DFT results

## Cu<sub>4</sub>In<sub>3</sub>AlSe<sub>8</sub>(01-5) (P1, triclinic), terminated by 2 Se over Cu<sub>4</sub>In<sub>3</sub>AlSe<sub>6</sub>, from the bulk band edges
r²SCAN results
electron affinity (EA): 4.77 eV

## CaAl2Si2-type BaMg<sub>2</sub>As<sub>2</sub>, As<sub>i</sub> center
r2SCAN+rVV10 with HSE06 band edges results
remark: further charges may be stable
transition level ε(1-/0) measured from the VBM: 1.16 eV
transition level ε(1-/0) measured down from the CBM: 0.51 eV

## NbS3-I (P-1), F on S's site, site 2i at 0.04 0.13 0.84
r2SCAN+rVV10 with HSE06 band edges results
transition level ε(0/1+) measured from the VBM: 0.43 eV
transition level ε(0/1+) measured down from the CBM: 0.66 eV
transition level ε(1-/0) measured from the VBM: 0.78 eV
transition level ε(1-/0) measured down from the CBM: 0.31 eV

## Cd4Te2SeS (I-42m), Li on Cd's site, in the growth that favours it most
r2SCAN+rVV10 with HSE06 band edges results
formation energy in the 0 charge state with the Fermi level at the valence band maximum: 1.13 eV
formation energy in the -1 charge state with the Fermi level at the valence band maximum: 1.20 eV

## TiFeP (Pnma, orthorhombic)
r²SCAN results
volume per atom: 12.6 Å3/atom

## Mn<sub>0.375</sub>In<sub>0.625</sub>N (P6<sub>3</sub>mc, hexagonal), statistically disordered mixed crystal
r²SCAN results
mixing energy: 90.4 meV atom⁻¹
regular-solution coefficient of the mixing energy: 0.772 eV per shared site
calculated density: 6.31 g cm⁻³
deviation from Vegard's law, (V − V<sub>Vegard</sub>)/V<sub>Vegard</sub>: 1.8 %

## double perovskite La<sub>2</sub>MgIrO<sub>6</sub>(010), terminated by 2 O over La, from the bulk band edges
r²SCAN results
ionization energy: 4.49 eV

## high-temperature La<sub>2</sub>WO<sub>6</sub>, H<sub>i</sub> center, in the growth limit that most favours this defect
r2SCAN with HSE06 band edges results
formation energy in the +1 charge state with the Fermi level at the valence band maximum: -2.21 eV
formation energy in the 0 charge state with the Fermi level at the valence band maximum: 1.29 eV
formation energy in the -1 charge state with the Fermi level at the valence band maximum: 4.81 eV

## BaCa<sub>2</sub>V<sub>2</sub>O<sub>8</sub>(01-12) (R-3, rhombohedral), terminated by O over Ca, O and V
r²SCAN results
occupied surface-state energy relative to the VBM: 0.56 eV
directionally averaged tensile surface stress: 0.1 N/m

## 14H-SiC(11-20), terminated by SiC over SiC
r²SCAN results
occupied surface-state energy relative to the VBM: 0.46 eV
offset of the empty surface band minimum below the bulk CBM: 0.72 eV
directionally averaged tensile surface stress: -1.1 N/m

## hexagonal BN, interstitial oxygen (O<sub>i</sub>) diffusion, 2- charge state
HSE results
energy barrier for migration within the (0 0 1) plane: 0.34 eV

## Hf<sub>3</sub>InB(110) (Pm-3m, cubic), terminated by a half layer of Hf over HfInB
r²SCAN results
shift of the outer Hf atoms toward the vacuum, relative to the slab midplane: -0.39 Å

## Ag<sub>2</sub>GaAlO<sub>4</sub>(10-11) (P-3m1, trigonal), terminated by a half layer of Ga over O
r²SCAN results
E<sub>surf</sub>: 1.36 J m-2

## CuNi<sub>2</sub>(PO<sub>4</sub>)<sub>2</sub>(010) (P2<sub>1</sub>/c, monoclinic), terminated by O (out of PO<sub>2</sub>) over PO (out of PO<sub>2</sub>), Ni, O, O, Cu, O, O, Ni and PO<sub>2</sub>, from the bulk band edges
HSE results
ionization energy: 10.76 eV

## AgCu<sub>2</sub>PS<sub>4</sub> (Pmn2<sub>1</sub>, orthorhombic), neutral v<sub>Ag</sub> center, silver chemical potential at its upper limit
r²SCAN results
formation enthalpy: 0.25 eV

## GaSiTe<sub>3</sub> (P-31m, trigonal)
HSE results
calculated E<sub>g</sub> (monolayer): 1.10 eV

## GdGa<sub>0.375</sub>Al<sub>0.625</sub>O<sub>3</sub> (Pnma, orthorhombic), statistically disordered mixed crystal
r²SCAN results
formation energy per atom: -3.33 eV atom⁻¹

## SrSnTeO<sub>6</sub> (P312, trigonal), Al<sub>Sn</sub> center
DD-RSH-CAM results
remark: further charges may be stable
transition level ε(1-/0) measured from the VBM: 2.86 eV
transition level ε(1-/0) measured down from the CBM: 3.78 eV

## ordered Sc<sub>0.25</sub>Al<sub>0.75</sub>N (Cm, monoclinic)
r²SCAN results
volume per atom: 11.3 Å3/atom

## Cu0.75Ag0.25AlSe2 (I-42d), random alloy
r²SCAN results
volume per atom: 22.3 Å3/atom

## Sr<sub>2</sub>Cu(PO<sub>4</sub>)<sub>2</sub>(20-1) (C2/m, monoclinic), terminated by Sr over O
r²SCAN results
E<sub>surf</sub>: 0.62 J m-2

## delafossite CoPtO<sub>2</sub>(0001), terminated by Pt over O and, on the other side, terminated by O over Co
r2SCAN+U results
mean specific surface energy: 2.92 J m-2
mean direction-averaged surface stress (tensile positive): 3.5 N/m

## BiSbTe<sub>3</sub> (P2/m, monoclinic), Cr<sub>Bi</sub> center
r2SCAN+rVV10 with HSE06 band edges results
number of unpaired electrons in the 0 charge state: 3
number of unpaired electrons in the -1 charge state: 4

## K2NiF4-type Ca<sub>2</sub>SiO<sub>4</sub>, v<sub>Si</sub> center
r2SCAN with HSE06 band edges results
number of unpaired electrons in the +2 charge state: 0.00
number of unpaired electrons in the 0 charge state: 0.00
number of unpaired electrons in the -3 charge state: 1
number of unpaired electrons in the -4 charge state: 0.00